Calculated properties

crystal  symmetry  system  method  remark  ΔE relative to the Cm configuration [meV per atom]
LiCu2TaSeS3  C2, No. 5  -  r²SCAN  -  1.305
NaLi3O4  P-1  P-1 order with 56% unlike pairs  GGA-PBEsol  doubtful: the cells may differ in a second way, such as a distortion that only some of them made, so their differences needn't come from the stated change  -33.96
BaSrY2O5  P-1, No. 2  P-1 ordered phase, 0% dissimilar pairs  TM  doubtful: it includes the strain energy of another functional's geometry  -4.373
La4Pd3Rh  P-1, No. 2  P1 ordered phase, 50% dissimilar pairs  HSE06  doubtful: it includes the strain energy of another functional's geometry  -1.976